1. CrOF3 (P41), neutral F vacancy (site 2 of 3), 40-atom cell: DD-RSH-CAM calculated max. energy gap near E_F 5.744 eV, calculated occupied-unoccupied gap 5.744 eV, cell spin magnetic moment 9 μB, largest atomic spin magnetic moment 2.072 μB
2. ordered Mg0.25Cd0.5Zn0.25S (R3m, rhombohedral), neutral Cd-site vacancy (site 1 of 2), 32-atom cell, from the pure elements: DFT (PBEsol) ΔE_f 4.0 eV
3. ordered Zr2Ge0.5Si0.5 (101) surface (P4/mcc, tetragonal), 4.1 Å film: HISS workfunction 3.5 eV
4. UIr2Si2 (100) surface (P4/nmm, tetragonal), 4.1 Å film: DFT (r2SCAN) (remark: not the ground state; doubtful) γ_surf 1.8 J/m2
5. FeRhNi2 (100) surface (I4/mmm, tetragonal), 8.9 Å film: DFT (PBEsol) mean nearest-neighbour distance 2.473 Å, distance between the top and bottom atomic planes of the slab 7.111 Å, minimum distance between any two atoms 2.444 Å
6. KScTi2O6 (C2/c, monoclinic), substitutional Sn impurity at the Sc site, 1 in 4: DFT (PBEsol) cell spin magnetic moment 1 μB, largest atomic spin magnetic moment 0.136 μB
7. ScIn2Te4 (Imma, orthorhombic): BLYP (remark: doubtful: it includes the strain energy of another functional's geometry) formation energy from the elements -0.6 eV atom⁻¹
8. Sr3ScRhO6 (R-3c, rhombohedral), substitutional In impurity at the Sr site, 1 in 12: DFT (r2SCAN) lattice constant a 9.681 Å, unit-cell edge length c 11.01 Å, doped-site bond distance d_avg, averaged over the 8 nearest neighbours 2.651 Å, relative change in volume per atom -0.090 %
9. WPt5Zn4 (101) surface (P4/mmm, tetragonal), 11.0 Å film: DFT (r2SCAN) calculated electronic band gap 0.0 eV
10. WTiO4 (100) surface (P21212, orthorhombic), 4.6 Å film: PBEsol+DMFT maximum dynamically screened moment of a d shell in the paramagnetic state 0.041 μB, maximum instantaneous local moment of a d shell 1.242 μB
11. RuRhPt6 (P4/mmm, tetragonal), neutral Rh-site vacancy, 32-atom cell: hybrid DFT (HSE06) density of states N(E) averaged over approximately E_F ± 0.4 eV 1.004 states/eV per atom
12. TiVO4, (010) film, about 8 Å thick ({100} on the underlying tetragonal axes), with S for the outermost O: DFT (r2SCAN) EA 4.9 eV
13. Zr8Au (I4/mmm), (001) surface, 8.4 Å film: DFT (r2SCAN) workfunction 3.6 eV
14. In5Ga3Te4Se4 (P3m1), P substituting for Se (site 2 of 4), 1 in 12: BLYP+D3(BJ) (remark: doubtful: it includes the strain energy of another functional's geometry) substitutional energy 1.3 eV
15. BaCoTe2O8 (100) surface (C2/m, monoclinic), 8.5 Å film: DFT (r2SCAN) largest atomic spin magnetic moment 1.921 μB
16. Y2PdGa (Fm-3m), (110) surface, 12.4 Å film: optB88-vdW workfunction 3.7 eV
17. Ca2Au3Ga4Al (P-4m2, tetragonal): BEEF-vdW density of states N(E) averaged over approximately E_F ± 0.4 eV 0.411 states/eV per atom
18. PbCdSn2Se4 (P2/m), Cl substituting for Se (next to 1 Cd, 2 Pb and 3 Sn), 1 in 16: vdW-DF3-opt2 (remark: doubtful: it includes the strain energy of another functional's geometry) substitutional energy -0.4 eV
19. Hf3Zr2CN4 (I4/mmm, tetragonal), substitutional Ta impurity at the Zr site, 1 in 10: DFT (PBEsol) (remark: doubtful) density of states N(E) averaged over approximately E_F ± 0.4 eV 0.266 states/eV per atom
20. RbO3 (P21/c, monoclinic): DFT (r2SCAN) density of states N(E) averaged over approximately E_F ± 0.4 eV 0.633 states/eV per atom
21. LiTlZnSe2 (C2/m), (010) surface, 8.3 Å film: hybrid DFT (HSE06) γ_surf 0.3 J/m2
22. SrCa2Zn2 (P4/mbm): v2-sregTM density of states N(E) averaged over approximately E_F ± 0.4 eV 0.792 states/eV per atom
23. CaNbO3 (Pnma), (100) surface, 5.6 Å film: DFT (r2SCAN) density of states N(E) averaged over approximately E_F ± 0.2 eV 0.412 states/eV per atom
24. Hf2ZrNb2S10 (P3m1, trigonal), substitutional Ta impurity at the Nb site (site 1 of 2), 1 in 6: vdW-DF2 density of states N(E) averaged over approximately E_F ± 0.4 eV 0.331 states/eV per atom